DFT results

HSE06 on r2SCAN geometries run on amorphous indium-gallium oxide (1:2 In:Ga), O atom (bonded to 2 In and 1 Ga; 3.83 Å from the defect) at an O vacancy holding one H (charge -1; as H on metal; the missing O was bonded to 3 Ga; nearest metals Ga at 2.0 Å, Ga at 2.0 Å, Ga at 2.6 Å, In at 3.2 Å and Ga at 3.3 Å) (remark: such values missed their lab check; a learned potential made the glass; metals trap two of the electrons, and in HSE06 such forms are almost never as stable as charge +1) finished: ¹⁷O quadrupole coupling constant (C_Q) = 5.24 MHz
HSE06 on r2SCAN geometries run on amorphous In-Ga-Zn oxide (In:Ga:Zn = 3:1:2), O atom (bonded to 1 In and 3 Zn; 2.72 Å from the defect) at an O vacancy with one H 2.8 Å away (charge -1; as H on metal; the missing O was bonded to 1 In, 1 Ga and 2 Zn; the metals nearest to the vacant site are Ga at 1.5 Å, In at 1.8 Å, Zn at 2.7 Å, Zn at 2.9 Å and Zn at 3.0 Å) (remark: such values missed their lab check; a learned potential made the glass; it may ionize in a larger cell; metals trap two of the electrons, and in HSE06 such forms are almost never as stable as charge +1) finished: ¹⁷O quadrupole coupling constant (C_Q) = 3.38 MHz
LAK on r2SCAN geometries run on amorphous In-Ga-Zn-O (In:Ga:Zn = 3:2:1), O atom (bonded to 2 In and 2 Ga; to 2 In and 1 Ga without the defect; 3.30 Å from the defect) at an O vacancy holding one H (charge -1; as H on metal; the missing O was bonded to 2 In and 1 Ga; nearest metals In at 1.9 Å, In at 2.1 Å, Ga at 2.4 Å, Ga at 3.3 Å and Ga at 3.4 Å) (remark: such values missed their lab check; a learned potential made the glass; it may ionize in a larger cell; metals trap two of the electrons, and in HSE06 such forms are almost never as stable as charge +1) finished: ¹⁷O quadrupole coupling constant (C_Q) = -2.56 MHz
LAK on r2SCAN geometries run on amorphous indium-zinc oxide (5:1 In:Zn), O atom (bonded to 4 In; 3.54 Å from the defect) at an O vacancy with one H 3.4 Å away (charge -1; as H on metal; the missing O was bonded to 3 In and 1 Zn; the metals nearest to the vacant site are In at 1.7 Å, In at 2.0 Å, In at 2.4 Å, In at 2.5 Å and Zn at 3.7 Å) (remark: such values missed their lab check; a learned potential made the glass; the structure isn't a minimum in HSE06; it may ionize in a larger cell; metals trap two of the electrons, and in HSE06 such forms are almost never as stable as charge +1) finished: ¹⁷O quadrupole coupling constant (C_Q) = 2.99 MHz
HSE06 on r2SCAN geometries run on amorphous In-Ga-Zn-O (In:Ga:Zn = 1:3:6), O atom (bonded to 1 In, 2 Ga and 1 Zn; 3.01 Å from the defect) at an O vacancy holding one H (charge +1; as H on metal; the missing O was bonded to 2 Ga and 2 Zn; nearest metals Zn at 1.8 Å, Ga at 1.9 Å, Ga at 2.4 Å, Zn at 2.4 Å and Ga at 3.5 Å) (remark: such values missed their lab check; a learned potential made the glass) finished: ¹⁷O quadrupole coupling constant (C_Q) = -1.70 MHz
HSE06 on r2SCAN geometries run on glassy In2O3, O atom (bonded to 4 In; 2.72 Å from the defect) at interstitial H (charge +1; as a hydroxyl; nearest metals In at 2.5 Å, In at 2.6 Å, In at 2.7 Å, In at 2.8 Å and In at 3.0 Å) (remark: such values missed their lab check; a learned potential made the glass; the sign means little, as η is near 1) finished: ¹⁷O quadrupole coupling constant (C_Q) = 0.89 MHz
DFT (r2SCAN) run on amorphous indium-gallium oxide (1:1 In:Ga), O atom (bonded to 1 In and 2 Ga at 1.84 to 2.23 Å), defect-free, melt-quenched sample 7 (remark: such values missed their lab check; a learned potential made the glass) finished: ¹⁷O quadrupole coupling constant (C_Q) = 4.96 MHz, η_Q = 0.30
LAK on r2SCAN geometries run on glassy Ga2O3, O atom (bonded to 3 Ga; 3.76 Å from the defect) (the lower in coupling of 2 such) at interstitial H (charge -1; as a hydroxyl; nearest metals Ga at 2.3 Å, Ga at 2.3 Å, Ga at 2.4 Å, Ga at 2.5 Å and Ga at 2.9 Å) (remark: such values missed their lab check; a learned potential made the glass; metals trap two of the electrons; includes a lasting rearrangement of the glass) finished: ¹⁷O quadrupole coupling constant (C_Q) = 3.90 MHz
LAK on r2SCAN geometries run on amorphous In-Ga-Zn-O (In:Ga:Zn = 1:3:2), O atom (bonded to 1 In and 2 Ga; 2.79 Å from the defect) at interstitial H (charge -1; as a hydroxyl; nearest metals Ga at 2.4 Å, Zn at 2.5 Å, In at 2.6 Å, Zn at 2.8 Å and Zn at 2.8 Å) (remark: such values missed their lab check; a learned potential made the glass; metals trap two of the electrons, and in HSE06 such forms are almost never as stable as charge +1) finished: ¹⁷O quadrupole coupling constant (C_Q) = 4.84 MHz
HSE06 on r2SCAN geometries run on amorphous In-Ga-Zn-O (In:Ga:Zn = 1:2:1), O atom (bonded to 2 Ga and 1 Zn; 2.66 Å from the defect) at an O vacancy holding one H (charge -1; as H on metal; the missing O was bonded to 1 In and 2 Ga; nearest metals Ga at 1.9 Å, Ga at 1.9 Å, Zn at 3.0 Å, Ga at 3.1 Å and Ga at 3.2 Å) (remark: such values missed their lab check; a learned potential made the glass; it may ionize in a larger cell; metals trap two of the electrons, and in HSE06 such forms are almost never as stable as charge +1; includes a lasting rearrangement of the glass; the sign means little, as η is near 1) finished: ¹⁷O quadrupole coupling constant (C_Q) = -5.24 MHz
DFT (r2SCAN) run on a-InGaZnO4 cooled at a rate of 3 × 10¹² K/s, O atom (bonded to 1 In, 1 Ga and 2 Zn at 1.85 to 2.25 Å), defect-free, melt-quenched sample 6 (remark: such values missed their lab check; a learned potential made the glass) finished: ¹⁷O quadrupole coupling constant (C_Q) = 2.57 MHz, η_Q = 0.40
HSE06 on r2SCAN geometries run on amorphous indium-gallium oxide (3:1 In:Ga), O atom (bonded to 1 In and 2 Ga at 1.83 to 2.21 Å), defect-free, melt-quenched sample 6 (remark: such values missed their lab check; a learned potential made the glass) finished: ¹⁷O quadrupole coupling constant (C_Q) = 6.14 MHz
LAK on r2SCAN geometries run on amorphous indium-zinc oxide (1:5 In:Zn), O atom (bonded to 2 In and 2 Zn; 2.83 Å from the defect) at interstitial H (charge -1; as H on metal; nearest metals Zn at 1.6 Å, Zn at 1.7 Å, Zn at 2.4 Å, Zn at 2.5 Å and In at 3.1 Å) (remark: such values missed their lab check; a learned potential made the glass; usually not the lowest form at this charge) finished: ¹⁷O quadrupole coupling constant (C_Q) = 2.89 MHz
DFT (r2SCAN) run on amorphous In-Ga-Zn oxide (In:Ga:Zn = 2:1:2), O atom (bonded to 1 In and 2 Ga; 2.78 Å from the defect) at an O vacancy holding one H (charge +1; as H on metal; the missing O was bonded to 2 Ga and 1 Zn; nearest metals Ga at 1.7 Å, Zn at 2.1 Å, Ga at 2.8 Å, Zn at 2.9 Å and In at 3.4 Å) (remark: such values missed their lab check; a learned potential made the glass; includes a lasting rearrangement of the glass) finished: ¹⁷O quadrupole coupling constant (C_Q) = 5.86 MHz, η_Q = 0.38
DFT (r2SCAN) run on amorphous gallium-zinc oxide (5:1 Ga:Zn), O atom (bonded to 2 Ga and 1 Zn at 1.82 to 2.03 Å), defect-free, melt-quenched sample 4 (remark: such values missed their lab check; a learned potential made the glass) finished: ¹⁷O quadrupole coupling constant (C_Q) = 4.17 MHz, η_Q = 0.76
DFT (r2SCAN) run on amorphous indium-zinc oxide (2:1 In:Zn), O atom (bonded to 3 In and 1 Zn; 2.53 Å from the defect) at interstitial H (charge -1; as a hydroxyl; nearest metals In at 2.2 Å, In at 2.5 Å, Zn at 2.5 Å, In at 2.9 Å and Zn at 3.2 Å) (remark: such values missed their lab check; a learned potential made the glass; it may ionize in a larger cell; metals trap two of the electrons, and in HSE06 such forms are almost never as stable as charge +1) finished: ¹⁷O quadrupole coupling constant (C_Q) = -2.69 MHz, η_Q = 0.78